Relaxed structures from a DFT study of interstitial Mn in InAlP2 (P-4m2)

They can include metastable forms and reference structures, such as a clean host or a free molecule. Learned potentials proposed many of the starting structures, and made any amorphous part.

A periodic cell (Al12In12MnP24, atomic moments summing to 3.1 μB), relaxed in r2SCAN with forces of up to 0.13 eV/Å left:
49
Lattice="-4.0164 -8.0328 -5.6938 4.0164 -8.0328 5.6938 -8.0328 4.0164 5.6938" pbc="T T T"
Al -6.049 -6.015 -2.836
Al -2.012 -6.046 -2.805
P -2.005 -8.068 -1.554
P -6.015 -8.034 -1.571
P -6.034 -3.997 -1.561
P -2.017 -4.035 -1.531
P -2.052 -12.168 -1.443
In -8.057 -7.929 -0.108
In -8.074 -3.893 -0.067
In -4.092 -12.004 0.049
In -4.014 -8.012 -0.009
In -0.015 -8.048 0.005
In -4.035 -3.999 0.009
In -0.003 -4.022 0.026
In -0.025 -0.018 0.04
In -0.057 -12.068 0.145
P -7.971 -5.91 1.443
P -8.072 -1.949 1.544
P -0.003 -14.096 1.609
P -4.036 -9.996 1.576
P -0.013 -10.019 1.595
P -4.009 -6.012 1.55
P -0.02 -6.038 1.558
P -4.032 -1.992 1.559
P 0.024 -2.027 1.58
Al -9.983 -6.059 2.839
Al -6.035 -5.957 2.799
Al -6.053 -1.985 2.823
Al -2.005 -2.004 2.831
Al 1.99 -10.053 2.889
Al -6.045 -10.024 2.851
Al -2.028 -10.015 2.869
Mn -8.208 -7.853 2.875
Al 1.941 -6.08 2.899
Al -2.019 -6.017 2.853
P -6.09 -12.022 4.129
P -6.114 -8.004 4.139
P -6.067 -3.979 4.123
P -2.034 -3.997 4.138
P -6.077 0.024 4.106
P 1.983 -8.068 4.184
P -2.049 -8.008 4.16
In -0.036 -8.011 5.712
In -4.062 -7.946 5.712
In -4.062 -3.946 5.662
P -0.032 -6.004 7.265
P -4.064 -5.936 7.253
P -4.062 -1.916 7.261
Al -2.051 -5.992 8.533

A periodic cell (Al12In12MnP24, charge -1, atomic moments summing to 2.6 μB), relaxed in r2SCAN with forces of up to 0.13 eV/Å left:
49
Lattice="-4.0164 -8.0328 -5.6938 4.0164 -8.0328 5.6938 -8.0328 4.0164 5.6938" pbc="T T T"
In -3.999 -7.992 -5.652
Al -6.012 -6.014 -2.786
Al -2 -6.009 -2.808
P -1.985 -12.064 -1.557
P -1.975 -8.033 -1.556
P -6.001 -8.044 -1.524
P -6.027 -4.011 -1.497
P -2.001 -4.004 -1.533
In -3.963 -12.056 0.025
In -3.972 -8.026 -0.001
In -4.001 -4.017 0.029
In -8.015 -4.006 0.103
P -0.01 -10.083 1.516
P -3.96 -10.025 1.537
P 0.043 -6.02 1.512
P 0.004 -14.033 1.618
P -8.013 -6.057 1.586
P -3.972 -6.034 1.572
P -8.028 -1.967 1.597
P -3.993 -2.029 1.611
P 0.028 -1.999 1.569
Al 1.98 -10.071 2.823
Al -5.949 -10.017 2.844
Al -5.995 -6.046 2.848
Al -1.933 -6.046 2.841
Al -1.98 -10.056 2.864
Al -10.022 -6.033 2.87
Al 2.02 -6.032 2.866
Al -6.019 -2.012 2.873
Al -1.962 -2.015 2.869
P -5.819 -12.047 4.034
P 1.878 -8.067 4.034
P -5.995 -8.036 4.144
P -6.035 -4.039 4.113
P -1.924 -4.037 4.127
P -6.014 -0.006 4.149
P -1.943 -8.043 4.156
In -3.981 -4.024 5.582
In -8.014 -8.086 5.674
In -3.977 -8.022 5.683
In -8.009 -4.037 5.705
In -8.022 0.028 5.697
In -4.006 -0.024 5.711
In 0.044 -8.059 5.761
P -3.97 -2.091 7.244
P -3.993 -5.978 7.258
P 0.05 -6.037 7.258
Al -1.96 -6.041 8.54
Mn -3.946 -3.915 8.871

A periodic cell (Al12In12MnP24, charge -1, atomic moments summing to 2.6 μB), relaxed in r2SCAN with forces of up to 0.10 eV/Å left:
49
Lattice="-4.0164 -8.0328 -5.6938 4.0164 -8.0328 5.6938 -8.0328 4.0164 5.6938" pbc="T T T"
Mn -3.985 -8.042 -3.211
Al -6.015 -5.982 -2.856
P -1.981 -12.073 -1.571
P -5.908 -8.032 -1.585
P -2.057 -8.028 -1.581
P -1.987 -3.983 -1.556
P -6.026 -4.011 -1.509
In -3.982 -12.057 -0.015
In -7.971 -8.025 -0.031
In -0.012 -8.028 -0.005
In -8.058 -4.005 0.011
In -3.986 -4.008 -0.004
In -3.984 -8.025 0.103
P 0 -10.072 1.512
P -7.996 -6.021 1.543
P 0.003 -5.992 1.515
P -8.011 -1.997 1.55
P -3.985 -2.005 1.547
P 0.024 -13.901 1.637
P -3.984 -10.08 1.564
P -3.981 -5.982 1.579
P 0.019 -2.18 1.656
Al -6.002 -10.064 2.823
Al -9.996 -6.05 2.833
Al -5.996 -6.01 2.838
Al -2 -2.053 2.849
Al -10.008 -1.965 2.834
Al -5.995 -2.012 2.82
Al -1.975 -10.071 2.855
Al -1.971 -6.007 2.857
P -6.005 -12.068 4.098
P -5.971 -8.041 4.099
P -1.957 -8.041 4.118
P 2.008 -8.031 4.052
P -6.028 -4.009 4.13
P -5.965 0.001 4.094
P -2.006 -4.03 4.18
In -7.993 -8.046 5.614
In -7.984 0.012 5.613
In -3.968 -8.041 5.666
In 0.067 -8.04 5.683
In -4.025 -4.027 5.693
P -4.003 -6.042 7.223
P 0.029 -6.032 7.224
P -3.992 -2.005 7.22
Al -6.025 -6.034 8.489
Al -1.982 -6.028 8.493
Al -6.02 -1.998 8.484
In -4.023 -4.031 11.321

A periodic cell (Al12In12MnP24, atomic moments summing to 3.1 μB), relaxed in r2SCAN with forces of up to 0.18 eV/Å left:
49
Lattice="-4.0164 -8.0328 -5.6938 4.0164 -8.0328 5.6938 -8.0328 4.0164 5.6938" pbc="T T T"
Mn -4.012 -8.032 -2.881
Al -6.036 -6.011 -2.865
P -2.035 -12.045 -1.566
P -2.036 -4.02 -1.576
P -5.978 -8.031 -1.525
P -2.039 -8.038 -1.536
P -6.021 -4.032 -1.539
In -8.03 -8.039 0.027
In -0.003 -8.02 0.036
In -8.033 -4.016 0.002
In -4.012 -4.017 0
In -4.002 -8.032 0.12
P -0.006 -14.009 1.537
P -0.012 -10.071 1.541
P -0.007 -2.06 1.547
P -4.012 -2.005 1.543
P -4.013 -10.075 1.585
P -8.02 -6.014 1.556
P -4.009 -5.991 1.584
P -0.006 -5.98 1.55
P -8.024 -2.012 1.551
Al -10.032 -6.036 2.823
Al 2.003 -6.017 2.84
Al -10.036 -2 2.815
Al -6.014 -2.016 2.838
Al -2.022 -2.025 2.837
Al -6.028 -10.057 2.86
Al -2 -10.06 2.864
Al -6.022 -6.013 2.859
Al -1.999 -6.01 2.864
P -6.018 -12.069 4.146
P -5.99 -8.035 4.129
P -1.997 -8.036 4.134
P 1.993 -8.036 4.114
P -5.985 -0.005 4.119
P -6.042 -4.008 4.151
P -2.009 -4.007 4.158
In -8.03 -8.013 5.619
In -8.032 -0.017 5.608
In -3.995 -8.035 5.695
In 0.008 -8.035 5.69
In -4.022 -4.02 5.692
In -0.004 -4.016 5.697
P -4.018 -6.029 7.243
P 0 -6.03 7.235
P -4.014 -2.022 7.255
Al -6.033 -6.033 8.523
Al -2.005 -6.029 8.527
In -4.031 -4.019 11.346

A periodic cell (Al24In24MnP48, charge +1, atomic moments summing to 3.7 μB), relaxed in r2SCAN:
97
Lattice="0 8.0328 11.3876 8.0328 -12.0491 0 8.0328 12.0491 0" pbc="T T T"
In 8.024 -4.007 0.001
In 8.044 0.004 0.003
In 16.053 0.007 0.005
In 12.046 4.011 0
In 8.038 8.044 0.001
P 8.009 -10.031 1.545
P 8.012 -6.022 1.541
P 4.014 -2.011 1.548
P 8.029 -2.003 1.547
P 3.998 1.946 1.526
P 8.041 2.017 1.542
P 12.045 2.001 1.544
P 8.044 6.027 1.539
P 12.045 6.022 1.542
P 4.005 6.05 1.54
P 8.028 10.047 1.548
P 12.046 -2.01 1.551
Al 6.009 -6.014 2.846
Al 9.987 -5.973 2.842
Al 6.023 -2.005 2.842
Al 10.031 -1.999 2.841
Al 1.965 1.968 2.822
Al 6.051 1.981 2.819
Al 10.044 2.005 2.844
Al 14.041 2.006 2.849
Mn 4.025 3.996 2.848
Al 10.046 6.034 2.844
Al 6.065 6.064 2.839
Al 6.024 10.048 2.843
Al 10.033 10.044 2.84
P 6.018 -4.011 4.139
P 10.034 -3.997 4.148
P 2.002 -0.006 4.145
P 6.022 0 4.141
P 10.04 0.004 4.14
P 14.053 0.002 4.142
P 10.047 4.019 4.128
P 14.048 4.021 4.132
P 6.026 8.044 4.145
P 10.045 8.037 4.137
P 2.025 4.029 4.17
P 6.003 4.028 4.185
In 8.021 -4.009 5.69
In 4.013 -0.001 5.688
In 8.032 -0.007 5.686
In 12.046 0.004 5.69
In 8.09 4.005 5.721
In 12.046 4.025 5.692
In 16.013 4.012 5.716
In 4.014 8.044 5.687
In 8.041 8.036 5.686
In 12.047 8.039 5.696
In 8.027 12.043 5.691
In 4.013 4.033 5.858
P 8.03 -6.018 7.234
P 8.024 -2.008 7.24
P 8.027 1.993 7.244
P 12.046 2.013 7.236
P 8.032 6.028 7.232
P 12.047 6.029 7.241
P 4.012 10.044 7.237
P 8.033 10.036 7.237
P 12.046 10.047 7.239
P 8.034 14.05 7.241
P 4.011 1.973 7.279
P 4.011 6.078 7.288
Al 6.017 -2.007 8.537
Al 10.032 -2.009 8.523
Al 10.04 2.009 8.529
Al 1.986 6.03 8.55
Al 6.038 6.026 8.545
Al 10.038 6.032 8.534
Al 14.053 6.032 8.534
Al 6.024 10.038 8.519
Al 10.038 10.041 8.535
Al 6.019 14.061 8.526
Al 6.026 2.003 8.555
Al 10.028 14.053 8.556
P 6.021 -0.004 9.839
P 10.021 -0.001 9.821
P 2.007 4.019 9.833
P 6.023 4.018 9.832
P 10.023 4.015 9.826
P 14.073 4.015 9.824
P 1.985 8.043 9.832
P 6.05 8.04 9.825
P 10.041 8.034 9.83
P 14.057 8.035 9.831
P 6.049 12.048 9.813
P 10.04 12.043 9.836
In 12.049 4.082 11.33
In 4.021 7.957 11.323
In 4.025 12.034 11.306
In 8.024 0.004 11.386
In 4.015 4.01 11.384
In 12.049 8.034 11.38
In 8.039 12.053 11.386

A periodic cell (Al24In24MnP48, charge -1, atomic moments summing to 2.4 μB), relaxed in r2SCAN with forces of up to 0.13 eV/Å left:
97
Lattice="0 8.0328 11.3876 8.0328 -12.0491 0 8.0328 12.0491 0" pbc="T T T"
In 8.031 -3.981 0.01
In 4.023 0.01 0.01
In 12.042 0.007 0.013
P 8.028 2.013 1.434
P 8.029 -10.04 1.548
P 8.03 -6.021 1.531
P 3.98 -2.038 1.503
P 12.079 -2.04 1.507
P 4.015 6.02 1.525
P 12.042 6.018 1.524
P 8.031 10.065 1.548
P 8.028 -1.953 1.571
P 4.048 2.011 1.56
P 12.013 2.011 1.561
P 8.03 6.049 1.555
Al 6.016 -6.052 2.825
Al 10.04 -6.051 2.828
Al 5.957 -2.067 2.821
Al 10.097 -2.066 2.82
Al 2.022 1.993 2.832
Al 14.036 1.994 2.834
Al 10.05 6.049 2.844
Al 6.006 6.05 2.843
Al 6.02 10.051 2.842
Al 10.039 10.052 2.843
Al 6.068 2.036 2.891
Al 9.99 2.041 2.889
Mn 8.031 0.458 3.232
P 5.904 -0.092 4.048
P 10.164 -0.085 4.041
P 6.022 -4.061 4.12
P 10.043 -4.061 4.121
P 2.03 -0.001 4.144
P 14.041 -0.001 4.144
P 2.006 3.998 4.123
P 14.06 3.999 4.122
P 6.009 4.063 4.136
P 10.057 4.063 4.14
P 6.027 8.051 4.137
P 10.039 8.05 4.139
In 8.032 -8.022 5.677
In 8.032 -3.985 5.667
In 4.037 0.016 5.721
In 12.032 0.018 5.718
In 4.009 4.035 5.673
In 8.032 3.978 5.652
In 12.057 4.035 5.677
In 4.011 8.046 5.679
In 8.032 8.026 5.694
In 12.054 8.047 5.68
In 8.035 12.034 5.663
In 8.035 0.099 5.767
P 8.029 -6.003 7.222
P 8.028 -1.983 7.229
P 4.023 2.038 7.25
P 4.005 6.032 7.227
P 8.03 6.007 7.224
P 12.053 6.034 7.231
P 4.008 10.041 7.248
P 8.03 10.039 7.239
P 8.03 14.051 7.208
P 12.035 2.039 7.251
P 8.029 2.074 7.331
P 12.049 10.04 7.252
Al 6.028 -2.006 8.537
Al 10.028 -2.005 8.537
Al 2 6.034 8.528
Al 6.016 6.016 8.51
Al 10.039 6.018 8.514
Al 14.057 6.034 8.529
Al 6.018 10.034 8.531
Al 10.037 10.033 8.536
Al 6.027 14.058 8.513
Al 10.03 14.058 8.513
Al 6.014 2.032 8.573
Al 10.042 2.031 8.575
P 6.018 0.004 9.828
P 10.048 0.004 9.831
P 1.983 4.012 9.803
P 6.019 4.04 9.848
P 10.042 4.039 9.847
P 14.08 4.012 9.803
P 2.013 8.036 9.833
P 5.99 8.013 9.795
P 10.069 8.011 9.804
P 14.049 8.037 9.833
P 6.021 12.054 9.81
P 10.044 12.056 9.812
In 8.027 8.047 11.281
In 8.031 -4 11.372
In 8.032 0 11.373
In 3.986 4.004 11.351
In 12.076 4.006 11.351
In 4.026 12.028 11.384
In 12.041 12.026 11.384
In 8.031 12.101 11.361
In 8.032 16.088 11.385

A periodic cell (Al24In24MnP48, atomic moments summing to 2.9 μB), relaxed in r2SCAN with forces of up to 0.11 eV/Å left:
97
Lattice="0 8.0328 11.3876 8.0328 -12.0491 0 8.0328 12.0491 0" pbc="T T T"
In 4.021 -4.012 0.006
In 8.03 -4.015 0.013
In 12.038 -4.013 0.005
In 3.99 0.004 0.014
In 8.028 0.004 0.007
In 12.063 0.004 0.021
In 4.018 4.021 0.001
In 8.03 4.019 0.007
In 12.04 4.021 -0.001
P 8.028 -6.044 1.537
P 4.011 6.027 1.548
P 8.028 6.041 1.54
P 12.044 6.026 1.548
P 8.03 -9.864 1.639
P 4.018 -2.007 1.556
P 8.03 -2.004 1.559
P 12.04 -2.01 1.556
P 4.018 2.017 1.554
P 8.029 2.01 1.555
P 12.04 2.019 1.555
P 8.03 9.868 1.641
Mn 8.054 12.046 2.38
Al 6.02 -6.024 2.843
Al 10.033 -6.021 2.845
Al 6.02 -2.006 2.849
Al 6.021 2.015 2.847
Al 10.034 2.015 2.847
Al 6.019 6.031 2.845
Al 10.034 6.029 2.845
Al 10.036 -2.008 2.851
Al 2.028 2.058 2.864
Al 14.031 2.055 2.858
Al 5.997 10.005 2.862
Al 10.061 10.003 2.864
P 6.027 -4.017 4.139
P 10.033 -4.015 4.142
P 1.964 0.004 4.131
P 6.01 0.005 4.139
P 10.05 0.005 4.139
P 14.088 0.009 4.125
P 6.033 4.022 4.138
P 10.027 4.021 4.138
P 2.025 4.046 4.171
P 14.033 4.039 4.167
P 6.004 8.017 4.169
P 10.054 8.013 4.171
In 8.027 -8.024 5.684
In 8.029 -4.011 5.696
In 4.003 0.004 5.702
In 8.03 0.014 5.684
In 12.057 0.009 5.701
In 4.033 4.036 5.696
In 8.03 4.026 5.701
In 12.026 4.036 5.698
In 4.001 8.02 5.706
In 8.029 8.025 5.69
In 12.059 8.019 5.701
In 8.026 12.049 5.766
P 8.026 -6.023 7.242
P 8.028 -1.994 7.234
P 4.014 2.02 7.231
P 8.027 2.013 7.243
P 12.043 2.02 7.234
P 4.027 10.043 7.231
P 12.031 10.038 7.231
P 4.024 6.021 7.255
P 8.026 6.029 7.257
P 12.028 6.026 7.254
P 8.026 10.014 7.264
P 8.027 14.085 7.259
Al 6.008 -1.994 8.507
Al 10.047 -1.995 8.507
Al 6.014 2.019 8.531
Al 10.039 2.02 8.532
Al 2.011 6.018 8.516
Al 14.04 6.019 8.518
Al 6.008 14.061 8.538
Al 10.046 14.062 8.536
Al 6.02 6.031 8.556
Al 10.03 6.034 8.555
Al 6.015 10.035 8.552
Al 10.038 10.036 8.551
P 5.996 0.005 9.808
P 10.064 0.005 9.807
P 2.028 4.021 9.82
P 6.027 4.018 9.841
P 10.033 4.02 9.84
P 14.032 4.02 9.822
P 2.039 8.036 9.776
P 14.012 8.04 9.781
P 6.026 12.053 9.833
P 10.033 12.054 9.831
P 6.015 8.036 9.855
P 10.043 8.037 9.856
In 8.024 -4.009 11.229
In 8.031 0.026 11.302
In 8.03 16.04 11.313

A periodic cell (Al24In24MnP48, charge +2, atomic moments summing to 4.3 μB), relaxed in r2SCAN:
97
Lattice="0 8.0328 11.3876 8.0328 -12.0491 0 8.0328 12.0491 0" pbc="T T T"
In 4.031 -4.028 0
In 8.033 -4.009 0.003
In 12.034 -4.028 0
In 4.032 0.002 0.002
In 8.033 0 0.003
In 12.032 0.002 0.003
In 8.032 4.011 0.003
P 8.031 -10.016 1.532
P 4.036 -2.011 1.539
P 12.026 -2.01 1.539
P 4.039 2.015 1.538
P 12.024 2.015 1.538
P 8.03 10.031 1.534
P 8.031 -6.031 1.55
P 8.032 -2.006 1.554
P 8.032 2.006 1.551
P 4.015 6.023 1.55
P 8.031 6.027 1.554
P 12.046 6.023 1.55
Al 6.018 -6.017 2.839
Al 10.042 -6.017 2.839
Al 2.079 2.085 2.844
Al 13.982 2.084 2.845
Al 6.017 6.017 2.843
Al 10.042 6.016 2.842
Al 5.95 9.972 2.847
Al 10.11 9.972 2.846
Mn 8.032 12.058 2.838
Al 6.032 -2.018 2.852
Al 10.028 -2.018 2.852
Al 6.035 2.019 2.852
Al 10.026 2.019 2.853
P 6.026 -4.021 4.141
P 10.039 -4.021 4.141
P 6.025 0.001 4.128
P 10.04 0 4.129
P 6.03 4.02 4.142
P 10.035 4.02 4.142
P 2.025 0.004 4.154
P 14.039 0.004 4.154
P 2.014 4.038 4.156
P 14.052 4.039 4.155
P 6.021 8.014 4.154
P 10.043 8.014 4.153
In 8.032 -8.015 5.691
In 8.032 -4.013 5.689
In 8.032 0.004 5.691
In 4.035 4.026 5.694
In 8.033 4.012 5.698
In 12.03 4.026 5.693
In 4.003 8.028 5.694
In 8.032 8.017 5.696
In 12.062 8.027 5.694
In 4.102 0.002 5.754
In 11.962 0.003 5.755
In 8.032 12.056 5.844
P 8.031 -6.02 7.242
P 8.031 -2.005 7.235
P 4.016 2.021 7.244
P 8.031 2.002 7.242
P 12.047 2.022 7.244
P 4.024 6.026 7.241
P 8.031 6.019 7.244
P 12.04 6.025 7.241
P 4.022 10.032 7.247
P 12.04 10.031 7.246
P 8.031 10.006 7.269
P 8.031 14.104 7.273
Al 6.025 -2.001 8.524
Al 10.035 -2.001 8.524
Al 6.029 2.019 8.539
Al 10.032 2.019 8.539
Al 2.013 6.016 8.518
Al 6.026 6.022 8.543
Al 10.034 6.022 8.541
Al 14.048 6.017 8.518
Al 6.016 10.04 8.561
Al 10.044 10.04 8.56
Al 6.008 14.059 8.551
Al 10.052 14.059 8.551
P 6.005 -0.001 9.822
P 10.06 -0.001 9.82
P 2.025 4.024 9.834
P 6.03 4.017 9.84
P 10.036 4.017 9.839
P 14.041 4.025 9.834
P 2.051 8.03 9.807
P 6.027 8.029 9.838
P 10.038 8.029 9.837
P 14.014 8.031 9.808
P 6.028 12.055 9.837
P 10.037 12.054 9.837
In 8.032 -4.009 11.229
In 8.033 0.086 11.307
In 8.033 15.985 11.322
In 4.024 12.064 11.383
In 12.041 12.064 11.383

A periodic cell (Al12In12MnP24, charge +1, atomic moments summing to 3.8 μB), relaxed in r2SCAN with forces of up to 0.14 eV/Å left:
49
Lattice="-4.0164 -8.0328 -5.6938 4.0164 -8.0328 5.6938 -8.0328 4.0164 5.6938" pbc="T T T"
Al -6.051 -6.003 -2.859
Al -2.029 -5.99 -2.869
P -2.039 -12.015 -1.588
P -6.046 -8.004 -1.571
P -2.052 -8.001 -1.587
P -6.023 -3.985 -1.589
P -2.021 -3.996 -1.57
In -0.082 -12.132 -0.031
In -4.024 -12.012 -0.007
In -8.051 -7.979 -0.028
In -4.049 -7.989 -0.017
In -0.088 -7.897 -0.029
In -8.034 -4.004 -0.042
In -4.03 -3.982 -0.015
P -0.023 -14.066 1.546
P -4.023 -9.996 1.53
P 0.023 -10.015 1.491
P -8.044 -5.988 1.536
P -4.017 -5.988 1.536
P -4.026 -1.985 1.542
P -0.009 -1.976 1.53
P -0.021 -5.96 1.551
P -8.042 -2.028 1.553
Al -6.021 -10.014 2.829
Al -2.021 -10.021 2.815
Al -10.052 -5.991 2.815
Al -6.027 -5.987 2.792
Al -2.028 -5.984 2.837
Al 1.986 -6.003 2.835
Al -6.025 -1.964 2.831
Al -2.013 -1.966 2.822
Al 1.997 -10.016 2.876
P -6.036 -12.019 4.105
P -6.017 -7.995 4.138
P -1.967 -8.011 4.096
P 2.008 -8.004 4.125
P -6.028 -3.989 4.133
P -1.999 -3.971 4.115
P -6.048 0.038 4.113
Mn -6.022 -5.998 5.64
In -8.026 -12.037 5.668
In -3.919 -8.125 5.669
In 0.012 -8.009 5.691
In -3.946 -3.863 5.684
In -8.042 0.047 5.672
P -4.049 -5.999 7.175
P -0.015 -5.991 7.216
P -4.031 -1.923 7.259
Al -2.008 -5.995 8.514

A periodic cell (Al24In24MnP48, atomic moments summing to 3.1 μB), relaxed in r2SCAN with forces of up to 0.15 eV/Å left:
97
Lattice="0 8.0328 11.3876 8.0328 -12.0491 0 8.0328 12.0491 0" pbc="T T T"
In 4.021 -4.032 0.026
In 12.045 -4.025 0.002
In 4.018 -0.007 0.002
In 8.031 0.022 0.002
In 12.036 -0.005 0
In 4.022 4.002 0.003
In 12.063 4.017 0.033
P 8.117 -5.945 1.436
P 8.03 -1.991 1.547
P 12.052 -2.017 1.548
P 4.042 6.008 1.544
P 8.05 6.029 1.546
P 8.033 10.055 1.547
P 8.015 -9.999 1.574
P 4.019 -2.01 1.553
P 4.018 1.998 1.553
P 8.026 2.021 1.556
P 12.034 1.993 1.553
P 12.093 6.015 1.58
Al 6.108 -6.068 2.843
Al 10.057 -5.97 2.804
Al 6.023 -2.022 2.849
Al 10.041 -2.006 2.841
Al 2.024 1.975 2.849
Al 6.042 6.008 2.841
Al 10.062 6.025 2.84
Al 6.026 10.01 2.846
Al 10.041 10.034 2.843
Mn 7.885 -7.886 2.863
Al 13.991 1.949 2.894
Al 6.021 1.997 2.853
Al 10.033 2.005 2.852
P 6.042 -4.04 4.12
P 10.043 -4.006 4.139
P 2.009 -0.016 4.146
P 6.03 -0.012 4.143
P 10.04 -0.002 4.14
P 1.943 4.013 4.125
P 6.01 4.007 4.14
P 10.027 4.019 4.136
P 6.033 8.007 4.137
P 10.046 8.028 4.137
P 14.066 -0.055 4.152
P 14.007 3.898 4.235
In 8.031 -4.026 5.677
In 4.021 0 5.689
In 8.036 -0.008 5.697
In 12.05 0.007 5.69
In 4.001 4.043 5.695
In 8.019 4.009 5.689
In 11.984 4.049 5.739
In 4.021 8.04 5.68
In 8.041 8.028 5.69
In 12.069 8.041 5.666
In 8.039 12.031 5.697
In 7.987 16.055 5.816
P 8.032 -2.022 7.241
P 4.003 2.016 7.227
P 8.029 2.002 7.244
P 12.053 2.01 7.247
P 4.002 6.048 7.243
P 8.027 6.018 7.238
P 4.026 10.041 7.233
P 8.036 10.03 7.248
P 12.05 10.039 7.231
P 8.028 -6 7.272
P 12.048 6.061 7.254
P 8.044 14.014 7.279
Al 6.018 -2.01 8.527
Al 10.048 -2.025 8.521
Al 6.012 2.012 8.523
Al 10.041 2 8.534
Al 6.012 6.035 8.528
Al 10.037 6.033 8.535
Al 6.024 10.034 8.541
Al 10.048 10.035 8.54
Al 2.007 6.025 8.558
Al 14.049 6.032 8.556
Al 10.052 14.042 8.56
Al 6.022 14.052 8.554
P 5.996 0.001 9.815
P 10.074 -0.022 9.808
P 2.02 4.009 9.842
P 5.992 4.023 9.809
P 10.056 4.02 9.813
P 14.059 4.018 9.839
P 2.003 8.039 9.847
P 6.023 8.03 9.838
P 10.033 8.031 9.834
P 14.044 8.046 9.841
P 6.028 12.04 9.84
P 10.064 12.035 9.847
In 8.037 0.052 11.283
In 8.017 4.107 11.308
In 16.05 8.045 11.381
In 8.044 12.055 11.384
In 8.04 16.072 11.386

A periodic cell (Al12In12MnP24, atomic moments summing to 3.3 μB), relaxed in r2SCAN with forces of up to 0.11 eV/Å left:
49
Lattice="-4.0164 -8.0328 -5.6938 4.0164 -8.0328 5.6938 -8.0328 4.0164 5.6938" pbc="T T T"
Al -1.977 -10.062 -2.776
Al -6.029 -6.026 -2.845
P -5.969 -8.051 -1.588
P -6.008 -4.016 -1.562
P -2.024 -4.027 -1.586
P -2.009 -12.077 -1.537
P -1.987 -8.037 -1.548
In -3.989 -8.042 0.006
Mn -10.016 -6.039 0.024
In -0.048 -4.126 -0.044
In -7.998 -3.958 -0.025
In -4.007 -4.017 -0.004
P 0.006 -10.045 1.547
P -8.075 -6.052 1.537
P -4.003 -6.026 1.538
P -3.987 -2.008 1.541
P 0.087 -2.021 1.493
P 0 -14.046 1.561
P -4.006 -10.048 1.554
P 0.001 -6.055 1.556
P -8.018 -1.993 1.554
Al -1.998 -10.038 2.843
Al -6.02 -6.029 2.813
Al -2.005 -6.036 2.849
Al -10.031 -2.031 2.832
Al -5.996 -2.024 2.843
Al -1.961 -2.027 2.809
Al -6.007 -10.026 2.851
P -6.042 -12.023 4.128
P -6.029 -8.02 4.128
P -2.017 -8.039 4.142
P 1.976 -8.034 4.118
P -6.014 -4.031 4.118
P -1.984 -4.021 4.125
P -6.019 -0.038 4.139
In -3.94 -0.088 5.648
In -8.022 -8.032 5.693
In -4.024 -8.019 5.693
In -0.014 -8.024 5.7
In 3.96 -7.95 5.653
In -8.004 -4.034 5.686
In -4.001 -4.033 5.676
In -0.001 -4.036 5.715
P -4.002 -2.035 7.244
P -4.004 -6.022 7.253
P -0.011 -6.035 7.274
Al -6.016 -6.027 8.525
Al -6.018 -2.008 8.526
Al -2.012 -6.026 8.583

A periodic cell (Al12In12MnP24, charge +2, atomic moments summing to 4.4 μB), relaxed in r2SCAN:
49
Lattice="-4.0164 -8.0328 -5.6938 4.0164 -8.0328 5.6938 -8.0328 4.0164 5.6938" pbc="T T T"
Al -2.041 -6.051 -2.832
Al -6.058 -6.032 -2.843
Al -2.027 -10.061 -2.747
P -5.99 -8.055 -1.584
P -6.021 -4.022 -1.57
P -2.062 -4.028 -1.574
P -2.031 -12.079 -1.537
P -2.025 -8.043 -1.532
In -0.027 -12.044 0.015
In -4.022 -8.058 0.028
In -0.011 -8.067 0.009
In -0.127 -4.148 -0.007
In -4.042 -4.028 0.013
In -7.935 -3.911 0.02
P -8.081 -6.043 1.526
P -4.044 -6.037 1.544
P -4.032 -2.005 1.544
P 0.021 -2.025 1.515
P -0.027 -14.042 1.575
P -4.04 -10.07 1.564
P -0.024 -10.052 1.558
P -0.035 -6.072 1.568
P -8.055 -1.967 1.587
Al 1.982 -10.05 2.836
Al -6.038 -10.031 2.839
Al -2.028 -10.042 2.843
Al 1.971 -6.028 2.846
Al -6.027 -2.043 2.837
Al -2.047 -2.036 2.848
Al -6.013 -6.043 2.862
Al -2.048 -6.047 2.853
P -6.066 -8.048 4.147
P -2.047 -8.047 4.135
P 1.947 -8.043 4.115
P -6.053 -4.031 4.136
P -2.019 -4.032 4.122
P -6.04 -12.096 4.184
P -6.031 0.023 4.172
In -4.042 -8.023 5.679
In -0.049 -8.041 5.679
In 3.877 -7.936 5.691
In -4.027 -4.043 5.665
In -0.03 -4.025 5.692
In -3.904 -0.133 5.697
Mn -6.038 1.99 5.693
P -4.051 -6.029 7.235
P -0.008 -6.038 7.228
P -4.041 -2.071 7.271
Al -2.025 -6.032 8.442

A periodic cell (Al12In12MnP24, charge +2, atomic moments summing to 4.3 μB), relaxed in r2SCAN:
49
Lattice="-4.0164 -8.0328 -5.6938 4.0164 -8.0328 5.6938 -8.0328 4.0164 5.6938" pbc="T T T"
Al -6.022 -6.03 -2.867
P -1.98 -12.041 -1.576
P -6.064 -8.039 -1.589
P -1.969 -8.037 -1.576
P -6.037 -4.043 -1.554
P -1.987 -4.029 -1.559
In -4.019 -8.033 -0.152
In -4.004 -3.946 -0.069
In 0.005 -8.024 0.009
In -8.043 -4.021 -0.006
In -0.012 -0.012 0.006
In -0.064 -12.06 0.064
P -4.019 -10.058 1.537
P 0.026 -10.031 1.55
P -8.044 -6.03 1.526
P -4.018 -6.005 1.538
P 0.023 -6.015 1.54
P 0.004 -2.012 1.55
P 0.008 -14.075 1.557
P -8.029 -2.045 1.567
P -4.031 -2.025 1.56
Al -6.091 -10.108 2.847
Al -1.948 -10.101 2.845
Mn -4.015 -8.027 2.841
Al -10.037 -6.02 2.824
Al -6.092 -5.961 2.846
Al -1.94 -5.962 2.838
Al -10.038 -2.009 2.845
Al -2 -2.011 2.82
Al 2.011 -10.045 2.869
Al -6.029 -2.009 2.864
P 2.003 -8.032 4.137
P -2.016 -3.994 4.143
P -6.024 -0.004 4.134
P -6.038 -12.065 4.157
P -6.043 -8.035 4.15
P -1.986 -8.031 4.152
P -6.023 -4.005 4.159
In 0.019 -4.088 5.624
In -4.016 -4.016 5.699
In -8.017 0.01 5.691
In -4.027 -0.006 5.685
In -4.015 -8.031 5.834
In 0.079 -8.033 5.757
P -4.033 -2.007 7.232
P -4.018 -5.991 7.273
P -0.014 -6.008 7.254
Al -6.021 -2.014 8.542
Al -2.013 -6.029 8.559
